## Ga6AlP3As4 (Imm2)
DFT (r2SCAN) results
ΔE_f: -0.50 eV per atom